Calculated properties

crystal & space group & system & theory & remark & result \\
\hline
tetragonal LaZrAs & I4/mmm & - & r2SCAN+rVV10 & - & density 6.84 g/cm³; energy above competing phases 75 meV/atom; cohesive energy 5.56 eV/atom; states at Fermi level 0.57 per eV per atom \\
tetragonal CaMg2Al20 & P4/nmm & - & r²SCAN & - & volume 17.3 Å³ per atom \\
Si: silicon with 1 N and 1 H added, and 3 Si removed, in charge state −2, structure 6fdee1 & - & - & our DFT code (PBEsol) & - & energy from the start -1.58 eV \\
orthorhombic YTi6Rh3 & Cmcm & - & r²SCAN & - & density 6.64 g/cm³; energy above competing phases 28 meV/atom; cohesive energy 5.43 eV/atom; states at Fermi level 0.77 per eV per atom \\
NV⁻ colour centre with one cap and one back Ge atom in diamond containing 0.57% carbon-13 and strained by (+2, +2, −2)% & - & - & r2SCAN with core polarisation & - & contact coupling a of ¹³C at C1 178 MHz \\
NdNi2Si2 & I4/mmm & (103) surface & learned potential, on a structure that it relaxed and DFT didn't & - & adsorption energy of H by a learned potential, which relaxed the structure -0.47 eV; adsorption energy of N by a learned potential, which relaxed the structure -1.06 eV; adsorption energy of H less that of N by a learned potential, which relaxed the structure 0.59 eV \\
Pa3PbB & Pm-3m & (111) surface & r2SCAN+rVV10 & - & surface energy 1.69 J/m² \\
crystal of GeO2 with indium doping of 10^15 per cm³, thermally annealed at 800 °C following 1000 °C growth at anion share 0.9 under hydrogen at 10^−0.5 bar & - & - & VASP (PBEsol with hybrid band edges) & hydrogen from H2 or its compound with the anion, whichever gives it the lower chemical potential & acceptor level 0.112 eV \\
Al27Ga9N36:(Ca–O) & - & - & VASP (PBE+U) & - & level above the valence edge 0.5738 eV; barrier to hole capture 0.00107 eV; log10 of the hole capture coefficient -8.01 cm³/s; DLTS peak temperature 309 K \\
Li5AlO4 & Pmmn & - & r²SCAN & - & theoretical band gap 5.76 eV \\
rhombohedral TlGaF6 & R-3 & - & HSE06 & - & theoretical band gap 5.02 eV \\
Cs2Li2SiO4 & P-1 & - & r²SCAN & - & volume 17.5 Å³ per atom \\
orthorhombic BaNiP(100) & Cmce & ISPIN = 1 & r²SCAN & - & work function 1.76 eV \\
10^17.4 cm⁻³ Al-doped 4H-SiC from growth at 1525 °C and anion share 1 & - & - & our DFT code (r2SCAN) & an upper limit & log10 of the compensating charge per cm³ 12 \\
MnP-type ruthenium monophosphide & - & - & r²SCAN & - & volume 13.5 Å³ per atom \\
rhombohedral TlInCl6 & R-3 & - & r2SCAN+rVV10 & - & volume 24.9 Å³ per atom \\